Computed values

ordered Ge$_{0.25}$Si$_{0.75}$ [P3m1], Sb$_\text{Si}$ (site 8 of 9), 1 in every 27 substituted by SevenNet-l3i5 (machine-learned potential) -> energy of substitution 0.73 eV
W$_2$MoSi$_6$ [C2/m], Ni$_\text{Si}$ (next to 2 Mo, 5 Si and 3 W), 1 in every 30 substituted by SevenNet-l3i5 (machine-learned potential) -> energy of substitution 0.80 eV
La$_2$Pd$_2$ZnSn [Pc], Pd$_\text{Sn}^{×}$, 24-atom supercell by r2SCAN -> electronic density of states near the Fermi level (within about 0.4 eV) 0.604 states/eV per atom
TiMoCu$_2$ [Pmn2$_1$], (010) surface, d$_{slab}$ = 9.6 Å by EAM (force field) -> surface energy 1.35 J/m²